Computed values

LAK gives N on O's site in a stack of monoclinic HfO2(010) between Pt(111) electrodes (site coordinated to 2 Hf and 1 Pt, 1.3 Å from the electrode's surface plane at interface 1, 9.4×10¹³ cm⁻²) (remark: one site in one model; the defect moves or rebonds away from this site; run without spin) an electrons donated by the defect to the electrode (Bader) of -0.05 and a Bader partial charge of N of -1.06 e. r2SCAN gives a Ga atom (with a share of the trapped electrons; neighbours O at 1.86, 1.89 and 1.90 Å; nearest metal Ga at 2.51 Å; 1.67 Å from the defect) at an O vacancy (charge 0; the missing O was bonded to 1 In, 2 Ga and 1 Zn; nearest metals Ga at 1.7 Å, Ga at 1.7 Å, Zn at 1.8 Å, In at 2.7 Å and Ga at 3.2 Å) in amorphous 1:3:6 indium-gallium-zinc oxide (remark: a learned potential made the glass) a gain ΔN_s in sphere-integrated s-state occupation, referenced to the same atom in the defect-free system of 0.07. transition-state theory with Eckart tunneling on PW6B95-D3(BJ)//ωB97X-D3(BJ) predicts that the gas-phase reaction Si(CH3)3(N(CH3)2) + SiF(OH)(OSiH3)2 → Si(CH3)3(OSiF(OSiH3)2) + HN(CH3)2 (second reactant: a molecular model of a silanol beside a fluoride; surface modeled: silica) (remark: not checked against measurements) has a log₁₀[k_∞(100 °C)/(cm³ molec⁻¹ s⁻¹)] of -20.7, a log₁₀[k_∞(200 °C)/(cm³ molec⁻¹ s⁻¹)] of -20.1, a log₁₀[k_∞(300 °C)/(cm³ molec⁻¹ s⁻¹)] of -19.7 and a log₁₀[k_∞(400 °C)/(cm³ molec⁻¹ s⁻¹)] of -19.4. TASK gives an S vacancy near the interface of amorphous HfO2 on one-layer WS2 (1.5 Å deep in single-layer WS2 (interface 2), W-coordinated site, CN = 3) (remark: one site in one model; the same calculation in HSE06 missed its lab check) a U_eff = E(q+1) + E(q−1) − 2E(q) at q = -1 of 0.59 eV. r2SCAN+rVV10//rev-vdW-DF2 predicts that adsorbed (CH3)3CN on the (110) surface of tungsten (cell cross-section 1.78 nm^2) (remark: not checked against measurements) has an average formation energy ΔE_form per adsorbed species at 0.6 adsorbates/nm², with gaseous CH4, NH3 and H2 as references of 0.74 eV, an average formation energy ΔE_form per adsorbed species at 1.1 adsorbates/nm², with gaseous CH4, NH3 and H2 as references of 0.70 eV, an average formation energy ΔE_form per adsorbed species at 1.7 adsorbates/nm², with gaseous CH4, NH3 and H2 as references of 0.69 eV, an average formation energy ΔE_form per adsorbed species at 2.2 adsorbates/nm², with gaseous CH4, NH3 and H2 as references of 0.67 eV, an average formation energy ΔE_form per adsorbed species at 2.8 adsorbates/nm², with gaseous CH4, NH3 and H2 as references of 0.83 eV and an average formation energy ΔE_form per adsorbed species at 3.4 adsorbates/nm², with gaseous CH4, NH3 and H2 as references of 1.02 eV. r2SCAN predicts that amorphous 4:2:3 indium-gallium-zinc oxide (non-defective) (remark: such values missed their lab check; a learned potential made the glass) has a mean absolute ¹⁷O quadrupolar coupling constant C_Q averaged over 6 quenched samples of 3.44 MHz, a mean ¹⁷O QCC magnitude (C_Q, lowest of 6 quenched configurations) of 3.32 MHz, a ¹⁷O NMR quadrupolar coupling C_Q (mean absolute value, maximum over 6 melt-quench models) of 3.61 MHz, a scatter (1σ) of the mean size of the quadrupole coupling C_Q of ¹⁷O (over 6 quenched samples) of 0.12 MHz, a mean size of the quadrupole coupling C_Q of ⁶⁷Zn (mean over 6 quenched samples) of 21.5 MHz and a mean size of the quadrupole coupling C_Q of ⁶⁷Zn (lowest of 6 quenched samples) of 19.5 MHz. DD-RSH-CAM gives Br on O's site in HfO2 (Pca21) (on the 4a site with 3 Hf + 1 O neighbours at a mean 2.21 Å) (remark: this charge state isn't settled) a shortest Br–Hf bond length, q = -3 of 2.48 Å, a Br dopant offset from the lattice site at q = -3 of 0.32 Å, a shortest Br–Hf bond length, q = -4 of 2.48 Å, a Br dopant offset from the lattice site at q = -4 of 0.31 Å, a shortest Br–Hf bond length, q = -5 of 2.47 Å and a Br dopant offset from the lattice site at q = -5 of 0.24 Å. RPBE//r2SCAN+rVV10 gives the etch step (*O)2Si(OH)2 + HF(g) + H2O(g) → (*O)2SiF(OH) + H2O(g) + H2O(g) (HF replacing OH, with H2O as the proton's relay) on amorphous SiO2 slab with an areal density of 4.1 OH per nm² (initial Si site coordination: 4 O at 1.60/1.63/1.64/1.64 Å, A_cell = 1.45 nm²) (remark: r2SCAN+rVV10 missed its lab check on barriers; one patch of a glass that a learned potential made; one site of one small amorphous model; the surface is metastable, as it has a lower form) a reaction barrier with respect to the adsorbed reactant of 1.05 eV, an apparent activation barrier relative to the separated reactants of 0.20 eV, a reverse activation energy from the adsorbed products of 0.33 eV and an E_a,overall (largest rise from any state to a later one, incl. desorption) of 1.05 eV. LDA predicts that rutile TiO2 with 2 Ga_Ti and 1 V_O per 8-f.u. cell (single-domain epitaxial (110) film at 0 K, biaxial strain of -2%, fixed cell, most stable of the arrangements tested, Cm phase, ideal rutile frame with a ≤ b) (remark: the same calculation in r2SCAN+rVV10 missed its lab check; for one orientation of the dopants; the cell is polar, so this may be a frozen ferroelectric's response; undoped rutile TiO2 comes out much too soft) has a smallest eigenvalue of the static dielectric tensor of 33.9, a principal static dielectric constant ε_2 (ε_1 ≤ ε_2 ≤ ε_3) of 38.9 and a maximum principal static relative permittivity of 131. a collision-limit estimate on ωB97M-V//PBE0-D3(BJ) gives the gas-phase reaction InCl2Br → InClBr + Cl (remark: not checked against measurements) an upper limit of log10 k∞ (k∞ in s⁻¹) at 200 °C of -22.6, an upper limit of log10 k∞ (k∞ in s⁻¹) at 300 °C of -15.7 and an upper limit of log10 k∞ (k∞ in s⁻¹) at 400 °C of -10.8. LAK on r2SCAN geometries gives an O atom (bonded to 2 In and 1 Zn; 3.88 Å from the defect) at interstitial H (charge -1; as a hydroxyl; nearest metals Zn at 2.3 Å, Zn at 2.4 Å, Zn at 2.5 Å, In at 2.5 Å and Zn at 2.7 Å) in amorphous In-Ga-Zn oxide (In:Ga:Zn = 2:1:3) (remark: such values missed their lab check; a learned potential made the glass; it may ionize in a larger cell; metals trap two of the electrons, and in HSE06 such forms are almost never as stable as charge +1; includes a lasting rearrangement of the glass) a C_Q(¹⁷O) of 5.19 MHz. ωB97M-V without VV10//ωB97X-D3(BJ) predicts that gaseous ICl2 (name: iodine dichloride) (remark: not checked against measurements) has a mean static electronic polarisability of 11.6 Å^3. HSE06 gives a substitutional nitrogen impurity (N_O) in an amorphous oxide of In and Zn in the atomic ratio 1:1 (where the host O had one 1.95 Å bond to Zn and two bonds to In of 2.05 and 2.11 Å) (remark: a learned potential made the glass; not checked against measurements, and a related check on crystals missed; the RPA puts such levels lower in energy; one site in one model) an E_CBM - E(+/-) of 0.23 eV. ωB97M-V//ωB97X-D3(BJ) predicts that gaseous SiHClI (name: chloroiodosilyl radical) has a contribution of silicon 3p atomic orbitals to the molecular orbital holding the excess electron in the relaxed anion of 40 %, a contribution of silicon 3s atomic orbitals to the molecular orbital holding the excess electron in the relaxed anion of 22 %, a contribution of iodine 5p atomic orbitals to the molecular orbital holding the excess electron in the relaxed anion of 19 %, a contribution of chlorine 3p atomic orbitals to the molecular orbital holding the excess electron in the relaxed anion of 10 %, a contribution of hydrogen 1s atomic orbitals to the molecular orbital holding the excess electron in the relaxed anion of 7 % and an rms radius of the added electron's orbital at the anion equilibrium geometry of 2.1 Å. PBEsol predicts that a (111)-oriented SrTiO3/CaHfO3 perovskite superlattice (2 and 2 cation planes in turn, stress-free, space group R3) (remark: not checked against measurements) has a lowest Γ-point optical phonon frequency (40-atom cell, no LO-TO splitting) of 77 1/cm and a highest zone-centre optical phonon frequency in the 40-atom cell without LO-TO splitting of 829 1/cm. PBEsol on rescaled r2SCAN geometries gives interstitial O diffusion in NbAl3 (I4/mmm) (remark: not checked against measurements) an energy barrier to diffusion parallel to the (001) plane uncorrected for zero-point vibrations of 0.65 eV and a diffusion barrier in the (001) plane with r2SCAN zero-point correction of 0.65 eV.